gaseous ZrCl(OMe)2 (name: chlorodimethoxozirconium) was studied in G0W0@ωB97X-D3(BJ)//ωB97X-D3(BJ) (remark: not checked against measurements), where its binding energy of occupied level 1 (counted from the highest, with levels of like energy grouped) equals 6.7 eV, its binding energy of occupied level 2 (counted from the highest, with levels of like energy grouped) equals 10.9 eV, its binding energy of occupied level 3 (counted from the highest, with levels of like energy grouped) equals 11.2 eV, its binding energy of occupied level 4 (counted from the highest, with levels of like energy grouped) equals 11.4 eV, its binding energy of occupied level 5 (counted from the highest, with levels of like energy grouped) equals 11.4 eV and its binding energy of occupied level 6 (counted from the highest, with levels of like energy grouped) equals 11.4 eV.
gaseous Mo(NtBu)Br (name: bromo(tert-butylimido)molybdenum) was studied in G0W0@ωB97X-D3(BJ)//ωB97X-D3(BJ) (remark: not checked against measurements), where its binding energy of occupied level 1 (counted from the highest, with levels of like energy grouped) equals 8.0 eV, its binding energy of occupied level 2 (counted from the highest, with levels of like energy grouped) equals 8.9 eV, its binding energy of occupied level 3 (counted from the highest, with levels of like energy grouped) equals 10.0 eV, its binding energy of occupied level 4 (counted from the highest, with levels of like energy grouped) equals 10.1 eV, its binding energy of occupied level 5 (counted from the highest, with levels of like energy grouped) equals 10.4 eV and its binding energy of occupied level 6 (counted from the highest, with levels of like energy grouped) equals 10.5 eV.
Within G0W0@ωB97X-D3(BJ)//ωB97X-D3(BJ), gaseous In(OiPr)3 (name: triisopropoxoindium) is found to have a binding energy of occupied level 1 (counted from the highest, with levels of like energy grouped) of 9.7 eV.
Within G0W0@ωB97X-D3(BJ)//ωB97X-D3(BJ), gaseous FeCl(CO) (name: carbonylchloroiron) (remark: not checked against measurements) is found to have a binding energy of occupied level 1 (counted from the highest, with levels of like energy grouped) of 8.5 eV, a binding energy of occupied level 2 (counted from the highest, with levels of like energy grouped) of 10.1 eV, a binding energy of occupied level 3 (counted from the highest, with levels of like energy grouped) of 10.5 eV, a binding energy of occupied level 4 (counted from the highest, with levels of like energy grouped) of 10.9 eV, a binding energy of occupied level 5 (counted from the highest, with levels of like energy grouped) of 11.6 eV and a binding energy of occupied level 6 (counted from the highest, with levels of like energy grouped) of 11.8 eV.
Within G0W0@ωB97X-D3(BJ)//ωB97X-D3(BJ), gaseous SiMeCl2 (name: dichloro(methyl)silicon) (remark: not checked against measurements) is found to have a binding energy of occupied level 1 (counted from the highest, with levels of like energy grouped) of 8.8 eV, a binding energy of occupied level 2 (counted from the highest, with levels of like energy grouped) of 11.9 eV, a binding energy of occupied level 3 (counted from the highest, with levels of like energy grouped) of 12.2 eV, a binding energy of occupied level 4 (counted from the highest, with levels of like energy grouped) of 12.7 eV, a binding energy of occupied level 5 (counted from the highest, with levels of like energy grouped) of 13.1 eV and a binding energy of occupied level 6 (counted from the highest, with levels of like energy grouped) of 13.6 eV.
Within G0W0@ωB97X-D3(BJ)//ωB97X-D3(BJ), gaseous SiEt(NMe2) (name: (dimethylamido)(ethyl)silicon) is found to have a binding energy of occupied level 1 (counted from the highest, with levels of like energy grouped) of 8.1 eV, a binding energy of occupied level 2 (counted from the highest, with levels of like energy grouped) of 9.3 eV, a binding energy of occupied level 3 (counted from the highest, with levels of like energy grouped) of 11.2 eV, a binding energy of occupied level 4 (counted from the highest, with levels of like energy grouped) of 12.5 eV, a binding energy of occupied level 5 (counted from the highest, with levels of like energy grouped) of 12.7 eV and a binding energy of occupied level 6 (counted from the highest, with levels of like energy grouped) of 13.4 eV.
gaseous Sb(SiMe3)3 (name: tris(trimethylsilyl)antimony) was studied in G0W0@ωB97X-D3(BJ)//ωB97X-D3(BJ), where its binding energy of occupied level 1 (counted from the highest, with levels of like energy grouped) equals 7.7 eV.
gaseous GeH(OMe) (name: hydrido(methoxo)germanium) was studied in G0W0@ωB97X-D3(BJ)//ωB97X-D3(BJ), where its binding energy of occupied level 1 (counted from the highest, with levels of like energy grouped) equals 9.4 eV, its binding energy of occupied level 2 (counted from the highest, with levels of like energy grouped) equals 11.1 eV, its binding energy of occupied level 3 (counted from the highest, with levels of like energy grouped) equals 14.3 eV, its binding energy of occupied level 4 (counted from the highest, with levels of like energy grouped) equals 15.4 eV, its binding energy of occupied level 5 (counted from the highest, with levels of like energy grouped) equals 15.6 eV and its binding energy of occupied level 6 (counted from the highest, with levels of like energy grouped) equals 17.7 eV.
gaseous As(NH2) (name: amidoarsenic) was studied in G0W0@ωB97X-D3(BJ)//ωB97X-D3(BJ) (remark: not checked against measurements; a ground state's spin is unsure), where its binding energy of occupied level 1 (counted from the highest, with levels of like energy grouped) equals 7.9 eV, its binding energy of occupied level 2 (counted from the highest, with levels of like energy grouped) equals 9.0 eV, its binding energy of occupied level 3 (counted from the highest, with levels of like energy grouped) equals 10.4 eV, its binding energy of occupied level 4 (counted from the highest, with levels of like energy grouped) equals 11.5 eV, its binding energy of occupied level 5 (counted from the highest, with levels of like energy grouped) equals 12.3 eV and its binding energy of occupied level 6 (counted from the highest, with levels of like energy grouped) equals 13.3 eV.
gaseous Mo(MeCp)2 (name: bis(methylcyclopentadienyl)molybdenum) was studied in G0W0@ωB97X-D3(BJ)//ωB97X-D3(BJ) (remark: not checked against measurements), where its binding energy of occupied level 1 (counted from the highest, with levels of like energy grouped) equals 5.6 eV, its binding energy of occupied level 2 (counted from the highest, with levels of like energy grouped) equals 6.4 eV, its binding energy of occupied level 3 (counted from the highest, with levels of like energy grouped) equals 6.7 eV, its binding energy of occupied level 4 (counted from the highest, with levels of like energy grouped) equals 6.8 eV, its binding energy of occupied level 5 (counted from the highest, with levels of like energy grouped) equals 8.2 eV and its binding energy of occupied level 6 (counted from the highest, with levels of like energy grouped) equals 8.4 eV.
Within G0W0@ωB97X-D3(BJ)//ωB97X-D3(BJ), gaseous SnEt2Cl (name: chlorodiethyltin) (remark: not checked against measurements) is found to have a binding energy of occupied level 1 (counted from the highest, with levels of like energy grouped) of 8.0 eV, a binding energy of occupied level 2 (counted from the highest, with levels of like energy grouped) of 9.5 eV, a binding energy of occupied level 3 (counted from the highest, with levels of like energy grouped) of 9.9 eV, a binding energy of occupied level 4 (counted from the highest, with levels of like energy grouped) of 11.2 eV, a binding energy of occupied level 5 (counted from the highest, with levels of like energy grouped) of 11.4 eV and a binding energy of occupied level 6 (counted from the highest, with levels of like energy grouped) of 12.9 eV.
gaseous disilazane was studied in G0W0@ωB97X-D3(BJ)//ωB97X-D3(BJ), where its binding energy of occupied level 1 (counted from the highest, with levels of like energy grouped) equals 10.1 eV, its binding energy of occupied level 2 (counted from the highest, with levels of like energy grouped) equals 12.3 eV, its binding energy of occupied level 3 (counted from the highest, with levels of like energy grouped) equals 12.6 eV, its binding energy of occupied level 4 (counted from the highest, with levels of like energy grouped) equals 12.8 eV, its binding energy of occupied level 5 (counted from the highest, with levels of like energy grouped) equals 13.4 eV and its binding energy of occupied level 6 (counted from the highest, with levels of like energy grouped) equals 13.6 eV.
gaseous RuBr2(CO)2 (name: dibromodicarbonylruthenium) was studied in G0W0@ωB97X-D3(BJ)//ωB97X-D3(BJ) (remark: not checked against measurements), where its binding energy of occupied level 1 (counted from the highest, with levels of like energy grouped) equals 9.3 eV, its binding energy of occupied level 2 (counted from the highest, with levels of like energy grouped) equals 10.8 eV, its binding energy of occupied level 3 (counted from the highest, with levels of like energy grouped) equals 10.9 eV, its binding energy of occupied level 4 (counted from the highest, with levels of like energy grouped) equals 11.9 eV, its binding energy of occupied level 5 (counted from the highest, with levels of like energy grouped) equals 12.2 eV and its binding energy of occupied level 6 (counted from the highest, with levels of like energy grouped) equals 12.4 eV.
Within G0W0@ωB97X-D3(BJ)//ωB97X-D3(BJ), gaseous InCl(NH2)2 (name: diamidochloroindium) is found to have a binding energy of occupied level 1 (counted from the highest, with levels of like energy grouped) of 9.7 eV.
gaseous SiCl2I (name: dichloroiodosilyl radical) was studied in G0W0@ωB97X-D3(BJ)//ωB97X-D3(BJ) (remark: not checked against measurements), where its binding energy of occupied level 1 (counted from the highest, with levels of like energy grouped) equals 9.0 eV, its binding energy of occupied level 2 (counted from the highest, with levels of like energy grouped) equals 10.4 eV, its binding energy of occupied level 3 (counted from the highest, with levels of like energy grouped) equals 10.7 eV, its binding energy of occupied level 4 (counted from the highest, with levels of like energy grouped) equals 12.0 eV, its binding energy of occupied level 5 (counted from the highest, with levels of like energy grouped) equals 12.2 eV and its binding energy of occupied level 6 (counted from the highest, with levels of like energy grouped) equals 12.4 eV.
Within G0W0@ωB97X-D3(BJ)//ωB97X-D3(BJ), gaseous SnH2(PMe3) (name: dihydrido(trimethylphosphine)tin) is found to have a binding energy of occupied level 1 (counted from the highest, with levels of like energy grouped) of 7.4 eV.
Within G0W0@ωB97X-D3(BJ)//ωB97X-D3(BJ), gaseous HfF(NMe2) (name: (dimethylamido)fluorohafnium) (remark: not checked against measurements) is found to have a binding energy of occupied level 1 (counted from the highest, with levels of like energy grouped) of 6.6 eV, a binding energy of occupied level 2 (counted from the highest, with levels of like energy grouped) of 9.3 eV, a binding energy of occupied level 3 (counted from the highest, with levels of like energy grouped) of 12.0 eV, a binding energy of occupied level 4 (counted from the highest, with levels of like energy grouped) of 13.7 eV, a binding energy of occupied level 5 (counted from the highest, with levels of like energy grouped) of 14.4 eV and a binding energy of occupied level 6 (counted from the highest, with levels of like energy grouped) of 14.5 eV.
Within G0W0@ωB97X-D3(BJ)//ωB97X-D3(BJ), gaseous BCpMe2 (name: (cyclopentadienyl)dimethylborane) is found to have a binding energy of occupied level 1 (counted from the highest, with levels of like energy grouped) of 8.5 eV, a binding energy of occupied level 2 (counted from the highest, with levels of like energy grouped) of 9.9 eV, a binding energy of occupied level 3 (counted from the highest, with levels of like energy grouped) of 11.2 eV, a binding energy of occupied level 4 (counted from the highest, with levels of like energy grouped) of 11.8 eV, a binding energy of occupied level 5 (counted from the highest, with levels of like energy grouped) of 12.7 eV and a binding energy of occupied level 6 (counted from the highest, with levels of like energy grouped) of 13.0 eV.
Within G0W0@ωB97X-D3(BJ)//ωB97X-D3(BJ), gaseous nacnac (name: the neutral radical of the N,N'-dimethyl-2,4-pentanediiminato ligand) (remark: not checked against measurements) is found to have a binding energy of occupied level 1 (counted from the highest, with levels of like energy grouped) of 8.0 eV, a binding energy of occupied level 2 (counted from the highest, with levels of like energy grouped) of 9.2 eV, a binding energy of occupied level 3 (counted from the highest, with levels of like energy grouped) of 9.4 eV, a binding energy of occupied level 4 (counted from the highest, with levels of like energy grouped) of 9.6 eV, a binding energy of occupied level 5 (counted from the highest, with levels of like energy grouped) of 9.9 eV and a binding energy of occupied level 6 (counted from the highest, with levels of like energy grouped) of 10.7 eV.
gaseous Mo(OEt) (name: ethoxomolybdenum) was studied in G0W0@ωB97X-D3(BJ)//ωB97X-D3(BJ) (remark: not checked against measurements), where its binding energy of occupied level 1 (counted from the highest, with levels of like energy grouped) equals 7.4 eV, its binding energy of occupied level 2 (counted from the highest, with levels of like energy grouped) equals 7.4 eV, its binding energy of occupied level 3 (counted from the highest, with levels of like energy grouped) equals 8.1 eV, its binding energy of occupied level 4 (counted from the highest, with levels of like energy grouped) equals 8.5 eV, its binding energy of occupied level 5 (counted from the highest, with levels of like energy grouped) equals 9.8 eV and its binding energy of occupied level 6 (counted from the highest, with levels of like energy grouped) equals 10.1 eV.
gaseous GaMe(O2CH) (name: (formato)(methyl)gallium) was studied in G0W0@ωB97X-D3(BJ)//ωB97X-D3(BJ) (remark: not checked against measurements), where its binding energy of occupied level 1 (counted from the highest, with levels of like energy grouped) equals 8.0 eV, its binding energy of occupied level 2 (counted from the highest, with levels of like energy grouped) equals 10.8 eV, its binding energy of occupied level 3 (counted from the highest, with levels of like energy grouped) equals 11.4 eV, its binding energy of occupied level 4 (counted from the highest, with levels of like energy grouped) equals 11.7 eV, its binding energy of occupied level 5 (counted from the highest, with levels of like energy grouped) equals 13.9 eV and its binding energy of occupied level 6 (counted from the highest, with levels of like energy grouped) equals 14.2 eV.
Within G0W0@ωB97X-D3(BJ)//ωB97X-D3(BJ), gaseous MoCl5(py) (name: pentachloro(pyridine)molybdenum) (remark: not checked against measurements) is found to have a binding energy of occupied level 1 (counted from the highest, with levels of like energy grouped) of 9.0 eV, a binding energy of occupied level 2 (counted from the highest, with levels of like energy grouped) of 10.3 eV, a binding energy of occupied level 3 (counted from the highest, with levels of like energy grouped) of 10.5 eV, a binding energy of occupied level 4 (counted from the highest, with levels of like energy grouped) of 10.8 eV, a binding energy of occupied level 5 (counted from the highest, with levels of like energy grouped) of 10.9 eV and a binding energy of occupied level 6 (counted from the highest, with levels of like energy grouped) of 11.2 eV.
gaseous YMeCl2 (name: dichloro(methyl)yttrium) was studied in G0W0@ωB97X-D3(BJ)//ωB97X-D3(BJ) (remark: not checked against measurements), where its binding energy of occupied level 1 (counted from the highest, with levels of like energy grouped) equals 9.6 eV, its binding energy of occupied level 2 (counted from the highest, with levels of like energy grouped) equals 11.6 eV, its binding energy of occupied level 3 (counted from the highest, with levels of like energy grouped) equals 11.8 eV, its binding energy of occupied level 4 (counted from the highest, with levels of like energy grouped) equals 12.1 eV, its binding energy of occupied level 5 (counted from the highest, with levels of like energy grouped) equals 12.6 eV and its binding energy of occupied level 6 (counted from the highest, with levels of like energy grouped) equals 13.7 eV.
Within G0W0@ωB97X-D3(BJ)//ωB97X-D3(BJ), gaseous ZrCl4(NH3) (name: amminetetrachlorozirconium) (remark: not checked against measurements) is found to have a binding energy of occupied level 1 (counted from the highest, with levels of like energy grouped) of 11.3 eV, a binding energy of occupied level 2 (counted from the highest, with levels of like energy grouped) of 11.6 eV, a binding energy of occupied level 3 (counted from the highest, with levels of like energy grouped) of 11.7 eV, a binding energy of occupied level 4 (counted from the highest, with levels of like energy grouped) of 12.2 eV, a binding energy of occupied level 5 (counted from the highest, with levels of like energy grouped) of 12.5 eV and a binding energy of occupied level 6 (counted from the highest, with levels of like energy grouped) of 12.6 eV.
gaseous Se(NMe2)(OH) (name: (dimethylamido)(hydroxo)selenium) was studied in G0W0@ωB97X-D3(BJ)//ωB97X-D3(BJ), where its binding energy of occupied level 1 (counted from the highest, with levels of like energy grouped) equals 8.7 eV, its binding energy of occupied level 2 (counted from the highest, with levels of like energy grouped) equals 9.4 eV, its binding energy of occupied level 3 (counted from the highest, with levels of like energy grouped) equals 11.3 eV, its binding energy of occupied level 4 (counted from the highest, with levels of like energy grouped) equals 12.9 eV, its binding energy of occupied level 5 (counted from the highest, with levels of like energy grouped) equals 13.5 eV and its binding energy of occupied level 6 (counted from the highest, with levels of like energy grouped) equals 13.6 eV.
Within G0W0@ωB97X-D3(BJ)//ωB97X-D3(BJ), gaseous GaF(OH) (name: fluoro(hydroxo)gallium) (remark: not checked against measurements) is found to have a binding energy of occupied level 1 (counted from the highest, with levels of like energy grouped) of 9.5 eV, a binding energy of occupied level 2 (counted from the highest, with levels of like energy grouped) of 12.3 eV, a binding energy of occupied level 3 (counted from the highest, with levels of like energy grouped) of 12.9 eV, a binding energy of occupied level 4 (counted from the highest, with levels of like energy grouped) of 14.0 eV, a binding energy of occupied level 5 (counted from the highest, with levels of like energy grouped) of 14.1 eV and a binding energy of occupied level 6 (counted from the highest, with levels of like energy grouped) of 15.0 eV.
gaseous NiO2 (name: nickel dioxide) was studied in G0W0@ωB97X-D3(BJ)//ωB97X-D3(BJ) (remark: not checked against measurements; a ground state's spin is unsure), where its binding energy of occupied level 1 (counted from the highest, with levels of like energy grouped) equals 11.1 eV, its binding energy of occupied level 2 (counted from the highest, with levels of like energy grouped) equals 11.7 eV, its binding energy of occupied level 3 (counted from the highest, with levels of like energy grouped) equals 11.8 eV, its binding energy of occupied level 4 (counted from the highest, with levels of like energy grouped) equals 12.1 eV, its binding energy of occupied level 5 (counted from the highest, with levels of like energy grouped) equals 12.3 eV and its binding energy of occupied level 6 (counted from the highest, with levels of like energy grouped) equals 12.3 eV.
gaseous RuCpEt(CO) (name: carbonyl(cyclopentadienyl)(ethyl)ruthenium) was studied in G0W0@ωB97X-D3(BJ)//ωB97X-D3(BJ) (remark: not checked against measurements), where its binding energy of occupied level 1 (counted from the highest, with levels of like energy grouped) equals 7.6 eV, its binding energy of occupied level 2 (counted from the highest, with levels of like energy grouped) equals 7.6 eV, its binding energy of occupied level 3 (counted from the highest, with levels of like energy grouped) equals 8.4 eV, its binding energy of occupied level 4 (counted from the highest, with levels of like energy grouped) equals 9.0 eV, its binding energy of occupied level 5 (counted from the highest, with levels of like energy grouped) equals 9.7 eV and its binding energy of occupied level 6 (counted from the highest, with levels of like energy grouped) equals 10.3 eV.
Within G0W0@ωB97X-D3(BJ)//ωB97X-D3(BJ), gaseous Ta(CF3)Cl4 (name: tetrachloro(trifluoromethyl)tantalum) (remark: not checked against measurements) is found to have a binding energy of occupied level 1 (counted from the highest, with levels of like energy grouped) of 11.3 eV, a binding energy of occupied level 2 (counted from the highest, with levels of like energy grouped) of 12.0 eV, a binding energy of occupied level 3 (counted from the highest, with levels of like energy grouped) of 12.3 eV, a binding energy of occupied level 4 (counted from the highest, with levels of like energy grouped) of 12.6 eV, a binding energy of occupied level 5 (counted from the highest, with levels of like energy grouped) of 13.1 eV and a binding energy of occupied level 6 (counted from the highest, with levels of like energy grouped) of 13.1 eV.
gaseous SiCl3 (name: silicon trichloride) was studied in G0W0@ωB97X-D3(BJ)//ωB97X-D3(BJ) (remark: not checked against measurements), where its binding energy of occupied level 1 (counted from the highest, with levels of like energy grouped) equals 9.4 eV, its binding energy of occupied level 2 (counted from the highest, with levels of like energy grouped) equals 12.1 eV, its binding energy of occupied level 3 (counted from the highest, with levels of like energy grouped) equals 12.5 eV, its binding energy of occupied level 4 (counted from the highest, with levels of like energy grouped) equals 13.1 eV, its binding energy of occupied level 5 (counted from the highest, with levels of like energy grouped) equals 13.6 eV and its binding energy of occupied level 6 (counted from the highest, with levels of like energy grouped) equals 14.0 eV.
gaseous CoHCl (name: chlorohydridocobalt) was studied in G0W0@ωB97X-D3(BJ)//ωB97X-D3(BJ) (remark: not checked against measurements), where its binding energy of occupied level 1 (counted from the highest, with levels of like energy grouped) equals 11.2 eV, its binding energy of occupied level 2 (counted from the highest, with levels of like energy grouped) equals 11.4 eV, its binding energy of occupied level 3 (counted from the highest, with levels of like energy grouped) equals 11.4 eV, its binding energy of occupied level 4 (counted from the highest, with levels of like energy grouped) equals 11.4 eV, its binding energy of occupied level 5 (counted from the highest, with levels of like energy grouped) equals 11.4 eV and its binding energy of occupied level 6 (counted from the highest, with levels of like energy grouped) equals 12.5 eV.
Within G0W0@ωB97X-D3(BJ)//ωB97X-D3(BJ), gaseous SiH2ClI (name: chloroiodosilane) is found to have a binding energy of occupied level 1 (counted from the highest, with levels of like energy grouped) of 10.3 eV, a binding energy of occupied level 2 (counted from the highest, with levels of like energy grouped) of 11.7 eV, a binding energy of occupied level 3 (counted from the highest, with levels of like energy grouped) of 12.1 eV, a binding energy of occupied level 4 (counted from the highest, with levels of like energy grouped) of 13.2 eV, a binding energy of occupied level 5 (counted from the highest, with levels of like energy grouped) of 14.2 eV and a binding energy of occupied level 6 (counted from the highest, with levels of like energy grouped) of 14.2 eV.